[PW91] h-TiAl₂(010), 12.1 Å thick film (remark: doubtful: it includes the strain energy of another functional's geometry): surface energy = 1.5 J/m2
[HSE06@PBE] GaAlN₂(112̄0) (P3m1, #156), 9.4 Å thick film: calculated band-gap energy = 3.6 eV